Calculated properties

formula, symmetry, system, functional, remark, result, experiment
monoclinic scandium sulfide (Sc2S3), C2/c, -, PET-OMAD-S (machine-learned potential), without LO-TO splitting, maximum zone-center phonon frequency (no LO-TO splitting) 354 cm⁻¹, -
orthorhombic ordered Be2Zr0.5Ti0.5, Immm, +1% biaxial strain in the (001) plane, PBEsol, -, volume per atom 12.4 Å^3/atom, -
trigonal Sn2Ge3C, P3m1, +2.4% biaxial strain in the (10-10) plane, LDA, -, calculated band gap E_g 0.00 eV, -
B2 NiAl, Pm-3m, "+2% uniaxial strain along [110], other dimensions held", r²SCAN, -, frequency of the lowest Γ-point optical mode (negative values denote imaginary frequencies) 284.2 cm⁻¹, -
tetragonal sodium lithium sulfide (NaLiS), P4/nmm, -, WC, doubtful, directionally averaged hole effective mass (harmonic mean) 0.757 m_e, -
ZrNi2Ag3, P6/mmm, -, HSE03, -, calculated band gap E_g 0.00 eV, -
MgHfO3, R-3, -, r2SCAN+D3(BJ), -, enthalpy of formation -3.45 eV/atom, -
cubic yttrium platinum antimonide (YPtSb), F-43m, -2.25% uniaxial strain along [111], r²SCAN, -, strain energy per atom 5.414 meV/atom; applied uniaxial stress (σ > 0 for tension) -3.275 GPa, -
SrPbP, P4/nmm, -, PBEsol, without LO-TO splitting, maximum zone-center phonon frequency (no LO-TO splitting) 318 cm⁻¹, -
tetragonal ordered Ta0.5Nb0.5Ru2Pt, I4/mmm, -, HSE06, without LO-TO splitting, maximum zone-center phonon frequency (no LO-TO splitting) 255 cm⁻¹, -
cubic K2SBr6, Fm-3m, -, r²SCAN, -, enthalpy of formation -1.01 eV/atom, -
γ-CuI, F-43m, -, PBEsol, -, calculated minimum direct band gap 1.192 eV, band gap = 2.95 eV (298 K)